Computed values

[PBEsol on rescaled r2SCAN geometries] TiSi (space group Pnma, orthorhombic), free-standing wire, 0.45 nm across and running along [010],, wire stoichiometry Ti2Si2, 4 atoms in the 1D unit cell, temperature 300 K, axial current flow (remark: not checked against measurements; a lower magnetic state may have been missed): Sharvin conductance = 1.64 G₀, Sharvin conductance per unit cross section GSh/A = 0.791 ×10¹⁵ S/m², Sharvin conductance per unit area relative to the bulk value = 3.01, conductivity relative to bulk at the same constant relaxation time = 4.51, majority-spin ballistic conductance fraction G_maj/(G_maj + G_min) = 39 %
[RPBE on rescaled r2SCAN geometries] IrAl (space group Pm-3m, cubic), free-standing wire, 1.17 nm across and running along [100],, wire stoichiometry Al12Ir12, 24 atoms in the 1D unit cell, temperature 300 K, axial current flow (remark: not checked against measurements): ballistic conductance Gb with EF shifted by -0.2 eV = 12.6 G₀, ballistic conductance Gb with EF shifted by -0.1 eV = 11.6 G₀, ballistic conductance Gb with EF shifted by +0.1 eV = 12.0 G₀, ballistic conductance Gb with EF shifted by +0.2 eV = 12.0 G₀
[PBEsol on rescaled r2SCAN geometries] CoSi (space group P213), free-standing 1 nm diameter [110] nanowire, 46 atoms per repeat, as Co23Si23, 300 K, current along the wire (remark: not checked against measurements; another spin state competes): Sharvin conductance = 1.87 G₀, Sharvin conductance per unit cross section GSh/A = 0.185 ×10¹⁵ S/m², Sharvin conductance per unit area relative to the bulk value = 2.43, conductivity relative to bulk at the same constant relaxation time = 1.08, majority-spin ballistic conductance fraction G_maj/(G_maj + G_min) = 48 %
[DFT (r2SCAN)] MoSi2 (space group I4/mmm, tetragonal), free-standing wire, 0.8 nm across and running along [100],, wire stoichiometry Mo4Si8, 12 atoms in the 1D unit cell, temperature 300 K, axial current flow (remark: not checked against measurements; another spin state competes): Sharvin conductance = 3.16 G₀, Sharvin conductance per unit cross section GSh/A = 0.488 ×10¹⁵ S/m², Sharvin conductance per unit area relative to the bulk value = 4.51, conductivity relative to bulk at the same constant relaxation time = 1.81
[RPBE on rescaled r2SCAN geometries] NiSi2 (space group Fm-3m, cubic), free-standing wire, 1.21 nm across and running along [100],, wire stoichiometry Ni16Si32, 48 atoms in the 1D unit cell, temperature 300 K, axial current flow (remark: not checked against measurements): ballistic conductance Gb with EF shifted by -0.2 eV = 9.12 G₀, ballistic conductance Gb with EF shifted by -0.1 eV = 11.4 G₀, ballistic conductance Gb with EF shifted by +0.1 eV = 4.26 G₀, ballistic conductance Gb with EF shifted by +0.2 eV = 4.18 G₀
[PBEsol on rescaled r2SCAN geometries] WSi2 (space group I4/mmm, tetragonal), free-standing wire, 0.63 nm across and running along [001],, wire stoichiometry W6Si12, 18 atoms in the 1D unit cell, temperature 300 K, axial current flow (remark: not checked against measurements): Sharvin conductance = 3.17 G₀, Sharvin conductance per unit cross section GSh/A = 0.795 ×10¹⁵ S/m², Sharvin conductance per unit area relative to the bulk value = 5.28, conductivity relative to bulk at the same constant relaxation time = 2.53
[DFT (r2SCAN)] Mo2N (space group I41/amd, tetragonal), free-standing wire, 0.57 nm across and running along [100],, wire stoichiometry Mo6N3, 9 atoms in the 1D unit cell, temperature 300 K, axial current flow (remark: not checked against measurements; partly reconstructed from the ideal cut; magnetic here, unlike the bulk, perhaps spuriously; gapped, so only thermal carriers conduct and the value is very unsure): Sharvin conductance = 0.0354 G₀, Sharvin conductance per unit cross section GSh/A = 0.0108 ×10¹⁵ S/m², Sharvin conductance per unit area relative to the bulk value = 0.0118, conductivity relative to bulk at the same constant relaxation time = 0.0044
[DFT (r2SCAN)] Al3Sc (space group Pm-3m, cubic), free-standing wire, 0.95 nm across and running along [110],, wire stoichiometry Al18Sc6, 24 atoms in the 1D unit cell, temperature 300 K, axial current flow (remark: not checked against measurements): ballistic conductance Gb with EF shifted by -0.2 eV = 4.20 G₀, ballistic conductance Gb with EF shifted by -0.1 eV = 5.81 G₀, ballistic conductance Gb with EF shifted by +0.1 eV = 3.70 G₀, ballistic conductance Gb with EF shifted by +0.2 eV = 2.95 G₀
[RPBE on rescaled r2SCAN geometries] Al (space group Fm-3m, cubic), free-standing wire, 1.28 nm across and running along [110],, 23 atoms per unit cell, T = 300 K, transport along the wire axis (remark: not checked against measurements): Sharvin conductance = 23.8 G₀, Sharvin conductance per unit cross section GSh/A = 1.38 ×10¹⁵ S/m², Sharvin conductance per unit area relative to the bulk value = 0.954, conductivity relative to bulk at the same constant relaxation time = 0.794
[RPBE on rescaled r2SCAN geometries] Os (space group P63/mmc, hexagonal), free-standing wire, 0.46 nm across and running along [0001],, 5 atoms per unit cell, T = 300 K, transport along the wire axis (remark: not checked against measurements; the relaxation wasn't fully converged; functionals differ widely on its moments): ballistic conductance Gb with EF shifted by -0.2 eV = 4.31 G₀, ballistic conductance Gb with EF shifted by -0.1 eV = 4.33 G₀, ballistic conductance Gb with EF shifted by +0.1 eV = 4.37 G₀, ballistic conductance Gb with EF shifted by +0.2 eV = 5.10 G₀
[r2SCAN on rescaled PBEsol geometries] CoAl (space group Pm-3m, cubic), free-standing wire, 1.74 nm across and running along [100],, wire stoichiometry Al30Co30, 60 atoms in the 1D unit cell, temperature 300 K, axial current flow (remark: not checked against measurements; the k-mesh may miscount a channel): ballistic conductance Gb with EF shifted by -0.2 eV = 18.2 G₀, ballistic conductance Gb with EF shifted by -0.1 eV = 15.5 G₀, ballistic conductance Gb with EF shifted by +0.1 eV = 14.4 G₀, ballistic conductance Gb with EF shifted by +0.2 eV = 15.9 G₀
[PBEsol + non-self-consistent spin-orbit coupling on rescaled r2SCAN geometries] W (space group Im-3m, cubic), free-standing wire, 0.8 nm across and running along [110],, 14 atoms per unit cell, T = 300 K, transport along the wire axis (remark: not checked against measurements; functionals differ widely on its moments; the k-mesh may miscount a channel): ballistic conductance Gb with EF shifted by -0.2 eV = 4.02 G₀, ballistic conductance Gb with EF shifted by -0.1 eV = 4.02 G₀, ballistic conductance Gb with EF shifted by +0.1 eV = 3.60 G₀, ballistic conductance Gb with EF shifted by +0.2 eV = 4.98 G₀